Simulation summary

Q: What does RPBE on r2SCAN+rVV10 geometries give for a short-circuited TaN(111)/Hf0.5Zr0.5O2(001)/TaN(111) capacitor with a polar Pca2_1 film and Ta-terminated electrodes (8 cation planes thick, ordered alloy, rock-salt TaN strained to fit the film, abrupt single-domain model, polarization counted from cubic fluorite, with 1/2 O added and 1/2 H added for each outermost cation at its top interface, polarized away from the top interface) (remark: not checked against measurements; an electrode reconstructed; an electrode reconstructed in the reference capacitor; includes any change in the interface's reconstruction)?
A: The ΔE (stoichiometric to hydroxylated interface, O2 and H2 references, 0 K, uncorrected) is -4.38 eV per OH added.